Simulation summary

adsorbate-free Ir (111) facet, surface Ir atom (bonded to 9 Ir, and to 2 C of the adsorbate; 0.2 Å above the adsorbate-free surface's top heavy atom; one of 2 alike) beside the adsorbed product of the step RuCp2 → Ru(C5H5)* + C5H5*, adsorbate coverage of 0.98 per nm² by PBEsol ΔSCF on r2SCAN+rVV10 geometries (remark: its lab check passed, but had no case like this; the product may have lower forms) → Fermi-referenced Ir 4f7/2 XPS binding energy calibrated to a single measured peak 60.65 eV, XPS chemical shift of Ir 4f7/2 from the substrate component -0.16 eV